compound; case; theory; remark; ΔG‡ at 25 °C (maximum rise in G from the reactants or any prior minimum) [kJ mol⁻¹]; base-10 logarithm of the per-bond Eyring rate in s⁻¹ at 25 °C and a pre-associated etchant concentration of 1 mol L⁻¹
rupture of the silicon–silicon bond in a SiH(OH)2-SiH3 cluster representing silicon by HF together with H3O⁺ in aqueous medium; 3 additional explicit water molecules, 1 M preassociated etchant, associative pathway; PBE0-D3(BJ)/SMD//B3LYP-D4; this method missed its lab check; 102.1; -5.1